Within rev-vdW-DF2, the reaction Ru(cod)* + O* → Ru* + cyclo[CH(O)CH2CH2CHCHCH2CH2CH]* on Ru(0001) (cod: 1,5-cyclooctadiene) (remark: the saddle is only one stage's, and another may be higher; the barrier may be too low, as DFT didn't follow the whole path; DFT didn't follow the whole path) is found to have a r(Ru···C) of the scissile bond in the transition structure of 3.21 Å, a length of the forming C-O bond in the transition state of 1.43 Å, a modulus of the imaginary harmonic frequency of the transition structure on a rigid slab of 72 cm⁻¹, a q_ads(TS), net Bader charge of -0.49 e and a ZPE correction to the forward barrier of 0.02 eV.

Within rev-vdW-DF2, the reaction Ru(dmbd)* → Ru* + dmbd* on Al-terminated RuAl(100) (dmbd: 2,3-dimethylbutadiene) (remark: DFT didn't follow the whole path) is found to have a r(Ru···C) of the scissile bond in the transition structure of 2.26 Å, a modulus of the imaginary harmonic frequency of the transition structure on a rigid slab of 77 cm⁻¹, a q_ads(TS), net Bader charge of -2.98 e and a ZPE correction to the forward barrier of -0.13 eV.

the reaction Ru(Cp)* → Ru* + (Cp)* on Ru/Si-terminated CsCl-type RuSi(110) was studied in rev-vdW-DF2, where its r(Ru···C) of the scissile bond in the transition structure equals 2.81 Å, its modulus of the imaginary harmonic frequency of the transition structure on a rigid slab equals 53 cm⁻¹, its q_ads(TS), net Bader charge equals -0.86 e and its ZPE correction to the forward barrier equals -0.08 eV.